Relaxed structures from a DFT study of Cu(P(CH3)3)(acac) adsorbed on Al/Cu-terminated η2-CuAl(001) (axes b < c < a)

They can include metastable forms and reference structures, such as a clean host or a free molecule. Learned potentials proposed many of the starting structures, and made any amorphous part.

A slab (Al72C8Cu67H16O2P), relaxed in rev-vdW-DF2 with the first 96 atoms held:
166
Lattice="12.7364 0 0 -3.9308 11.6078 0 0 0 30" pbc="T T F"
Al 2.988 1.012 6
Al 9.356 1.012 6
Cu 0.957 2.48 6.026
Cu 7.325 2.48 6.026
Al 1.677 4.881 6
Al 8.045 4.881 6
Cu -0.354 6.35 6.026
Cu 6.015 6.35 6.026
Al 0.367 8.75 6
Al 6.735 8.75 6
Cu -1.664 10.219 6.026
Cu 4.704 10.219 6.026
Al 0.236 0.08 6.053
Al 6.604 0.08 6.053
Al -1.074 3.949 6.053
Al 5.294 3.949 6.053
Al -2.385 7.819 6.053
Al 3.984 7.819 6.053
Cu 3.058 3.192 7.314
Cu 9.426 3.192 7.314
Cu 1.748 7.061 7.314
Cu 8.116 7.061 7.314
Cu 0.438 10.931 7.314
Cu 6.806 10.931 7.314
Cu 5.284 1.789 7.399
Cu 11.652 1.789 7.399
Cu 3.973 5.659 7.399
Cu 10.341 5.659 7.399
Cu 2.663 9.528 7.399
Cu 9.031 9.528 7.399
Al 0.909 2.464 8.638
Al 7.277 2.464 8.638
Al -0.401 6.334 8.638
Al 5.967 6.334 8.638
Al -1.711 10.203 8.638
Al 4.657 10.203 8.638
Al 3.487 1.181 8.86
Al 9.855 1.181 8.86
Al 2.177 5.05 8.86
Al 8.545 5.05 8.86
Al 0.866 8.919 8.86
Al 7.235 8.919 8.86
Al 4.754 3.767 9.083
Al 11.123 3.767 9.083
Al 3.444 7.636 9.083
Al 9.812 7.636 9.083
Al 2.134 11.505 9.083
Al 8.502 11.505 9.083
Cu 1.69 0.572 10.321
Cu 8.059 0.572 10.321
Cu 0.38 4.442 10.321
Cu 6.748 4.442 10.321
Cu -0.93 8.311 10.321
Cu 5.438 8.311 10.321
Cu 2.605 3.039 10.406
Cu 8.974 3.039 10.406
Cu 1.295 6.908 10.406
Cu 7.663 6.908 10.406
Cu -0.015 10.777 10.406
Cu 6.353 10.777 10.406
Al 3.986 1.35 11.72
Al 10.354 1.35 11.72
Al 0.37 2.282 11.668
Al 6.738 2.282 11.668
Cu 4.707 3.75 11.694
Cu 11.075 3.75 11.694
Al 2.676 5.219 11.72
Al 9.044 5.219 11.72
Al -0.941 6.151 11.668
Al 5.427 6.151 11.668
Cu 3.397 7.62 11.694
Cu 9.765 7.62 11.694
Al 1.366 9.088 11.72
Al 7.734 9.088 11.72
Al -2.251 10.02 11.668
Al 4.117 10.02 11.668
Cu 2.086 11.489 11.694
Cu 8.455 11.489 11.694
Cu 1.75 0.593 12.982
Cu 8.119 0.593 12.982
Cu 0.44 4.462 12.982
Cu 6.808 4.462 12.982
Cu -0.87 8.331 12.982
Cu 5.498 8.331 12.982
Cu 2.666 3.059 13.067
Cu 9.034 3.059 13.067
Cu 1.355 6.928 13.067
Cu 7.723 6.928 13.067
Cu 0.045 10.798 13.067
Cu 6.413 10.798 13.067
Al 4.659 3.734 14.305
Al 11.028 3.734 14.305
Al 3.349 7.604 14.305
Al 9.717 7.604 14.305
Al 2.039 11.473 14.305
Al 8.407 11.473 14.305
Al 0.855 2.445 14.537
Al 7.213 2.448 14.541
Al -0.463 6.311 14.531
Al -1.766 10.181 14.545
Al 5.932 6.338 14.601
Al 4.596 10.162 14.553
Al 8.508 5.012 14.75
Al 3.425 1.163 14.781
Al 9.793 1.171 14.766
Al 2.126 5.031 14.75
Al 0.815 8.897 14.756
Al 7.167 8.924 14.771
Cu 5.439 1.846 16.083
Cu 11.811 1.844 16.056
Cu -0.082 4.28 16.149
Cu 4.105 5.736 16.066
Cu 10.507 5.709 16.066
Cu 2.82 9.541 16.091
Cu 9.19 9.572 16.067
Cu 1.23 0.414 16.165
Cu 7.591 0.418 16.155
Cu 6.282 4.304 16.168
Cu -1.407 8.148 16.164
Cu 4.975 8.122 16.234
Al 1.383 11.237 17.148
Al 7.75 11.25 17.134
Al 3.998 3.528 17.156
Al 10.385 3.512 17.157
Cu 2.024 4.993 17.249
Al 9.047 7.355 17.173
Cu 3.336 1.131 17.303
Cu 9.712 1.139 17.289
Al 1.336 2.609 17.31
Al 7.715 2.615 17.298
Cu 8.409 4.986 17.251
Al 0.078 6.492 17.253
Cu 7.12 8.849 17.283
Cu 0.7 8.872 17.25
Al -1.292 10.344 17.317
Al 5.096 10.385 17.289
Al 6.381 6.417 17.52
Al 2.761 7.409 17.457
Cu 5.216 8.52 18.857
O 5.7 6.395 19.221
O 3.176 7.563 19.253
H 6.453 3.897 19.779
H 10.484 0.045 20.133
C 5.198 5.588 20.138
H 3.695 11.532 20.14
C 2.977 6.732 20.265
H 0.846 6.764 20.251
C 6.112 4.518 20.632
C 3.913 5.773 20.657
P 5.203 9.734 20.741
H 2.811 10.159 20.85
H 7.533 10.393 20.926
C 3.712 10.782 20.946
C 1.673 6.899 20.974
C 6.572 10.927 20.961
H 7.028 4.963 21.058
H 5.631 3.876 21.38
H 1.573 7.929 21.358
H 3.622 5.116 21.478
H 1.552 6.188 21.801
H 3.712 11.293 21.922
H 6.48 11.461 21.919
H 6.171 8.171 22.333
C 5.258 8.783 22.314
H 4.395 8.106 22.365
H 5.253 9.457 23.185

A slab (Al72C8Cu67H16O2P), relaxed in rev-vdW-DF2 with the first 96 atoms held:
166
Lattice="12.7364 0 0 -3.9308 11.6078 0 0 0 30" pbc="T T F"
Al 2.988 1.012 6
Al 9.356 1.012 6
Cu 0.957 2.48 6.026
Cu 7.325 2.48 6.026
Al 1.677 4.881 6
Al 8.045 4.881 6
Cu -0.354 6.35 6.026
Cu 6.015 6.35 6.026
Al 0.367 8.75 6
Al 6.735 8.75 6
Cu -1.664 10.219 6.026
Cu 4.704 10.219 6.026
Al 0.236 0.08 6.053
Al 6.604 0.08 6.053
Al -1.074 3.949 6.053
Al 5.294 3.949 6.053
Al -2.385 7.819 6.053
Al 3.984 7.819 6.053
Cu 3.058 3.192 7.314
Cu 9.426 3.192 7.314
Cu 1.748 7.061 7.314
Cu 8.116 7.061 7.314
Cu 0.438 10.931 7.314
Cu 6.806 10.931 7.314
Cu 5.284 1.789 7.399
Cu 11.652 1.789 7.399
Cu 3.973 5.659 7.399
Cu 10.341 5.659 7.399
Cu 2.663 9.528 7.399
Cu 9.031 9.528 7.399
Al 0.909 2.464 8.638
Al 7.277 2.464 8.638
Al -0.401 6.334 8.638
Al 5.967 6.334 8.638
Al -1.711 10.203 8.638
Al 4.657 10.203 8.638
Al 3.487 1.181 8.86
Al 9.855 1.181 8.86
Al 2.177 5.05 8.86
Al 8.545 5.05 8.86
Al 0.866 8.919 8.86
Al 7.235 8.919 8.86
Al 4.754 3.767 9.083
Al 11.123 3.767 9.083
Al 3.444 7.636 9.083
Al 9.812 7.636 9.083
Al 2.134 11.505 9.083
Al 8.502 11.505 9.083
Cu 1.69 0.572 10.321
Cu 8.059 0.572 10.321
Cu 0.38 4.442 10.321
Cu 6.748 4.442 10.321
Cu -0.93 8.311 10.321
Cu 5.438 8.311 10.321
Cu 2.605 3.039 10.406
Cu 8.974 3.039 10.406
Cu 1.295 6.908 10.406
Cu 7.663 6.908 10.406
Cu -0.015 10.777 10.406
Cu 6.353 10.777 10.406
Al 3.986 1.35 11.72
Al 10.354 1.35 11.72
Al 0.37 2.282 11.668
Al 6.738 2.282 11.668
Cu 4.707 3.75 11.694
Cu 11.075 3.75 11.694
Al 2.676 5.219 11.72
Al 9.044 5.219 11.72
Al -0.941 6.151 11.668
Al 5.427 6.151 11.668
Cu 3.397 7.62 11.694
Cu 9.765 7.62 11.694
Al 1.366 9.088 11.72
Al 7.734 9.088 11.72
Al -2.251 10.02 11.668
Al 4.117 10.02 11.668
Cu 2.086 11.489 11.694
Cu 8.455 11.489 11.694
Cu 1.75 0.593 12.982
Cu 8.119 0.593 12.982
Cu 0.44 4.462 12.982
Cu 6.808 4.462 12.982
Cu -0.87 8.331 12.982
Cu 5.498 8.331 12.982
Cu 2.666 3.059 13.067
Cu 9.034 3.059 13.067
Cu 1.355 6.928 13.067
Cu 7.723 6.928 13.067
Cu 0.045 10.798 13.067
Cu 6.413 10.798 13.067
Al 4.659 3.734 14.305
Al 11.028 3.734 14.305
Al 3.349 7.604 14.305
Al 9.717 7.604 14.305
Al 2.039 11.473 14.305
Al 8.407 11.473 14.305
Al 0.852 2.44 14.545
Al -0.456 6.313 14.54
Al -1.775 10.187 14.549
Al 7.245 2.43 14.582
Al 5.952 6.352 14.607
Al 4.597 10.172 14.553
Al 2.128 5.024 14.733
Al 8.525 5.043 14.698
Al 9.81 1.138 14.757
Al 3.439 1.164 14.782
Al 0.801 8.899 14.776
Al 7.158 8.922 14.792
Cu 6.32 4.289 16.035
Cu 4.124 5.68 16.021
Cu 11.812 1.823 16.076
Cu 5.426 1.911 16.116
Cu 10.507 5.723 16.058
Cu 2.81 9.589 16.068
Cu 9.175 9.568 16.087
Cu 1.231 0.422 16.177
Cu 7.576 0.437 16.187
Cu -0.11 4.264 16.169
Cu 4.963 8.098 16.232
Cu -1.41 8.167 16.175
Al 10.279 3.471 17.071
Al 8.964 7.335 17.119
Al 2.677 7.37 17.106
Al 7.716 11.212 17.147
Cu 2.007 5.009 17.202
Cu 8.386 4.993 17.151
Al 1.386 11.284 17.157
Cu 9.683 1.107 17.255
Cu 3.363 1.184 17.304
Al 1.43 2.648 17.27
Al 0.02 6.484 17.292
Cu 7.034 8.789 17.325
Cu 0.706 8.885 17.295
Al 5.056 10.328 17.324
Al -1.272 10.38 17.315
Al 7.595 2.605 17.528
Al 4.188 3.657 17.567
Al 6.21 6.294 17.621
O 5.886 5.434 19.208
O 7.276 2.756 19.282
C 4.794 4.46 19.412
H 3.379 6.115 19.522
H -1.369 4.328 19.63
Cu 7.756 4.916 19.596
H -2.106 7.082 19.706
C 6.256 2.478 20.142
C 3.685 5.237 20.113
C 5.163 3.272 20.232
H 6.644 0.379 20.341
H 2.792 4.611 20.265
C 10.912 4.149 20.618
H 10.579 3.102 20.66
C 10.244 6.925 20.726
P 9.477 5.267 20.839
H 9.49 7.698 20.93
C 6.496 1.264 20.985
H 4.409 2.963 20.962
H 4.042 5.597 21.096
H -1.062 4.328 21.391
H -1.658 7.025 21.437
H 7.419 1.377 21.578
H 5.656 1.071 21.665
C 9.127 5.104 22.636
H 8.755 4.091 22.842
H 8.345 5.821 22.92
H 10.031 5.29 23.237

A slab (Al72C8Cu67H16O2P), relaxed in rev-vdW-DF2 with the first 96 atoms held:
166
Lattice="12.7364 0 0 -3.9308 11.6078 0 0 0 30" pbc="T T F"
Al 2.988 1.012 6
Al 9.356 1.012 6
Cu 0.957 2.48 6.026
Cu 7.325 2.48 6.026
Al 1.677 4.881 6
Al 8.045 4.881 6
Cu -0.354 6.35 6.026
Cu 6.015 6.35 6.026
Al 0.367 8.75 6
Al 6.735 8.75 6
Cu -1.664 10.219 6.026
Cu 4.704 10.219 6.026
Al 0.236 0.08 6.053
Al 6.604 0.08 6.053
Al -1.074 3.949 6.053
Al 5.294 3.949 6.053
Al -2.385 7.819 6.053
Al 3.984 7.819 6.053
Cu 3.058 3.192 7.314
Cu 9.426 3.192 7.314
Cu 1.748 7.061 7.314
Cu 8.116 7.061 7.314
Cu 0.438 10.931 7.314
Cu 6.806 10.931 7.314
Cu 5.284 1.789 7.399
Cu 11.652 1.789 7.399
Cu 3.973 5.659 7.399
Cu 10.341 5.659 7.399
Cu 2.663 9.528 7.399
Cu 9.031 9.528 7.399
Al 0.909 2.464 8.638
Al 7.277 2.464 8.638
Al -0.401 6.334 8.638
Al 5.967 6.334 8.638
Al -1.711 10.203 8.638
Al 4.657 10.203 8.638
Al 3.487 1.181 8.86
Al 9.855 1.181 8.86
Al 2.177 5.05 8.86
Al 8.545 5.05 8.86
Al 0.866 8.919 8.86
Al 7.235 8.919 8.86
Al 4.754 3.767 9.083
Al 11.123 3.767 9.083
Al 3.444 7.636 9.083
Al 9.812 7.636 9.083
Al 2.134 11.505 9.083
Al 8.502 11.505 9.083
Cu 1.69 0.572 10.321
Cu 8.059 0.572 10.321
Cu 0.38 4.442 10.321
Cu 6.748 4.442 10.321
Cu -0.93 8.311 10.321
Cu 5.438 8.311 10.321
Cu 2.605 3.039 10.406
Cu 8.974 3.039 10.406
Cu 1.295 6.908 10.406
Cu 7.663 6.908 10.406
Cu -0.015 10.777 10.406
Cu 6.353 10.777 10.406
Al 3.986 1.35 11.72
Al 10.354 1.35 11.72
Al 0.37 2.282 11.668
Al 6.738 2.282 11.668
Cu 4.707 3.75 11.694
Cu 11.075 3.75 11.694
Al 2.676 5.219 11.72
Al 9.044 5.219 11.72
Al -0.941 6.151 11.668
Al 5.427 6.151 11.668
Cu 3.397 7.62 11.694
Cu 9.765 7.62 11.694
Al 1.366 9.088 11.72
Al 7.734 9.088 11.72
Al -2.251 10.02 11.668
Al 4.117 10.02 11.668
Cu 2.086 11.489 11.694
Cu 8.455 11.489 11.694
Cu 1.75 0.593 12.982
Cu 8.119 0.593 12.982
Cu 0.44 4.462 12.982
Cu 6.808 4.462 12.982
Cu -0.87 8.331 12.982
Cu 5.498 8.331 12.982
Cu 2.666 3.059 13.067
Cu 9.034 3.059 13.067
Cu 1.355 6.928 13.067
Cu 7.723 6.928 13.067
Cu 0.045 10.798 13.067
Cu 6.413 10.798 13.067
Al 4.659 3.734 14.305
Al 11.028 3.734 14.305
Al 3.349 7.604 14.305
Al 9.717 7.604 14.305
Al 2.039 11.473 14.305
Al 8.407 11.473 14.305
Al 7.22 2.445 14.543
Al -0.46 6.303 14.542
Al 5.915 6.315 14.543
Al 4.595 10.18 14.526
Al 0.883 2.439 14.6
Al -1.784 10.197 14.553
Al 2.123 5.055 14.749
Al 3.436 1.137 14.772
Al 9.802 1.165 14.751
Al 8.483 5.026 14.783
Al 0.811 8.89 14.768
Al 7.183 8.906 14.754
Cu 11.804 1.805 16.068
Cu 5.436 1.853 16.068
Cu 4.134 5.711 16.063
Cu 10.499 5.706 16.084
Cu 4.975 8.15 16.149
Cu 2.826 9.577 16.059
Cu 9.166 9.612 16.092
Cu 1.21 0.439 16.233
Cu 7.589 0.414 16.152
Cu -0.075 4.262 16.172
Cu 6.28 4.283 16.175
Cu -1.393 8.146 16.154
Al 9.054 7.388 17.146
Al 1.39 11.248 17.139
Cu 9.695 1.129 17.247
Al 3.975 3.518 17.174
Al 10.375 3.491 17.154
Al 2.702 7.383 17.153
Cu 7.079 8.854 17.25
Al 5.135 10.363 17.248
Cu 3.358 1.161 17.284
Al 7.704 2.605 17.313
Cu 2.028 5.012 17.251
Cu 8.394 4.995 17.304
Al 0.038 6.475 17.299
Al 6.388 6.475 17.317
Cu 0.731 8.861 17.29
Al -1.243 10.325 17.283
Al 1.291 2.643 17.522
Al 7.821 11.269 17.458
Cu 1.645 0.26 18.857
O 0.743 2.239 19.225
O 8.23 11.397 19.257
H -0.145 4.689 19.799
H -1.738 8.502 20.049
C -0.139 2.582 20.146
H 0.626 10.104 20.131
H 5.869 10.654 20.236
C 11.495 0.338 20.262
C -0.043 3.983 20.647
C 11.674 1.665 20.658
H 9.452 9.061 20.731
P -1.611 10.825 20.724
C -2.193 9.091 20.86
H 4.582 0.06 20.984
C 0.195 10.668 20.973
C 6.611 11.035 20.963
H 0.96 4.17 21.069
H 7.14 10.147 21.349
H -0.808 4.206 21.401
H 11.045 2.017 21.477
H -1.917 8.651 21.831
H 6.087 11.534 21.788
H 0.419 10.148 21.917
H -3.26 11.596 22.344
C -2.162 11.566 22.314
H 2.138 0.992 22.378
H -1.783 10.99 23.172

A slab (Al72C8Cu67H16O2P, net moment 0.3 μB), relaxed in rev-vdW-DF2 with the first 96 atoms held:
166
Lattice="12.7364 0 0 -3.9308 11.6078 0 0 0 30" pbc="T T F"
Al 2.988 1.012 6
Al 9.356 1.012 6
Cu 0.957 2.48 6.026
Cu 7.325 2.48 6.026
Al 1.677 4.881 6
Al 8.045 4.881 6
Cu -0.354 6.35 6.026
Cu 6.015 6.35 6.026
Al 0.367 8.75 6
Al 6.735 8.75 6
Cu -1.664 10.219 6.026
Cu 4.704 10.219 6.026
Al 0.236 0.08 6.053
Al 6.604 0.08 6.053
Al -1.074 3.949 6.053
Al 5.294 3.949 6.053
Al -2.385 7.819 6.053
Al 3.984 7.819 6.053
Cu 3.058 3.192 7.314
Cu 9.426 3.192 7.314
Cu 1.748 7.061 7.314
Cu 8.116 7.061 7.314
Cu 0.438 10.931 7.314
Cu 6.806 10.931 7.314
Cu 5.284 1.789 7.399
Cu 11.652 1.789 7.399
Cu 3.973 5.659 7.399
Cu 10.341 5.659 7.399
Cu 2.663 9.528 7.399
Cu 9.031 9.528 7.399
Al 0.909 2.464 8.638
Al 7.277 2.464 8.638
Al -0.401 6.334 8.638
Al 5.967 6.334 8.638
Al -1.711 10.203 8.638
Al 4.657 10.203 8.638
Al 3.487 1.181 8.86
Al 9.855 1.181 8.86
Al 2.177 5.05 8.86
Al 8.545 5.05 8.86
Al 0.866 8.919 8.86
Al 7.235 8.919 8.86
Al 4.754 3.767 9.083
Al 11.123 3.767 9.083
Al 3.444 7.636 9.083
Al 9.812 7.636 9.083
Al 2.134 11.505 9.083
Al 8.502 11.505 9.083
Cu 1.69 0.572 10.321
Cu 8.059 0.572 10.321
Cu 0.38 4.442 10.321
Cu 6.748 4.442 10.321
Cu -0.93 8.311 10.321
Cu 5.438 8.311 10.321
Cu 2.605 3.039 10.406
Cu 8.974 3.039 10.406
Cu 1.295 6.908 10.406
Cu 7.663 6.908 10.406
Cu -0.015 10.777 10.406
Cu 6.353 10.777 10.406
Al 3.986 1.35 11.72
Al 10.354 1.35 11.72
Al 0.37 2.282 11.668
Al 6.738 2.282 11.668
Cu 4.707 3.75 11.694
Cu 11.075 3.75 11.694
Al 2.676 5.219 11.72
Al 9.044 5.219 11.72
Al -0.941 6.151 11.668
Al 5.427 6.151 11.668
Cu 3.397 7.62 11.694
Cu 9.765 7.62 11.694
Al 1.366 9.088 11.72
Al 7.734 9.088 11.72
Al -2.251 10.02 11.668
Al 4.117 10.02 11.668
Cu 2.086 11.489 11.694
Cu 8.455 11.489 11.694
Cu 1.75 0.593 12.982
Cu 8.119 0.593 12.982
Cu 0.44 4.462 12.982
Cu 6.808 4.462 12.982
Cu -0.87 8.331 12.982
Cu 5.498 8.331 12.982
Cu 2.666 3.059 13.067
Cu 9.034 3.059 13.067
Cu 1.355 6.928 13.067
Cu 7.723 6.928 13.067
Cu 0.045 10.798 13.067
Cu 6.413 10.798 13.067
Al 4.659 3.734 14.305
Al 11.028 3.734 14.305
Al 3.349 7.604 14.305
Al 9.717 7.604 14.305
Al 2.039 11.473 14.305
Al 8.407 11.473 14.305
Al 7.22 2.445 14.544
Al -0.461 6.303 14.541
Al 5.914 6.315 14.543
Al 4.595 10.18 14.526
Al 0.884 2.439 14.601
Al -1.782 10.197 14.554
Al 2.123 5.056 14.748
Al 3.436 1.138 14.771
Al 9.801 1.165 14.753
Al 8.483 5.026 14.783
Al 0.811 8.89 14.768
Al 7.183 8.906 14.753
Cu 11.804 1.804 16.068
Cu 5.436 1.854 16.069
Cu 4.134 5.711 16.063
Cu 10.499 5.707 16.083
Cu 4.975 8.15 16.148
Cu 2.826 9.577 16.059
Cu 9.166 9.611 16.087
Cu 1.211 0.44 16.232
Cu 7.59 0.414 16.152
Cu -0.075 4.263 16.17
Cu 6.28 4.283 16.175
Cu -1.394 8.147 16.155
Al 9.056 7.389 17.148
Al 1.387 11.248 17.135
Al 3.973 3.519 17.173
Al 10.375 3.491 17.152
Cu 2.027 5.013 17.25
Al 2.702 7.385 17.153
Cu 7.079 8.853 17.248
Al 5.137 10.363 17.248
Cu 9.699 1.128 17.251
Cu 3.356 1.162 17.282
Al 7.705 2.605 17.313
Cu 8.394 4.995 17.304
Al 0.037 6.476 17.297
Al 6.389 6.474 17.316
Cu 0.729 8.863 17.291
Al -1.248 10.325 17.29
Al 1.284 2.646 17.525
Al 7.826 11.266 17.458
Cu 1.646 0.271 18.861
O 0.737 2.245 19.227
O 8.258 11.373 19.251
H -0.232 4.682 19.762
C -0.173 2.578 20.129
H -1.695 8.55 20.111
H 0.664 10.162 20.129
H 5.929 10.56 20.233
C 11.506 0.311 20.252
C 11.654 1.645 20.637
C -0.118 3.986 20.616
P -1.568 10.885 20.737
H 9.502 9.118 20.801
C -2.142 9.153 20.917
H 4.626 0.133 20.955
H 0.875 4.204 21.046
C 0.242 10.74 20.966
C 6.643 10.991 20.96
H 11.008 1.991 21.445
H -0.897 4.196 21.36
H 7.199 10.135 21.381
H 6.088 11.491 21.763
H -1.854 8.732 21.892
H 0.479 10.235 21.915
C 1.831 0.057 22.315
H 2.205 1.09 22.35
H 0.733 0.092 22.355
H -1.715 11.108 23.183
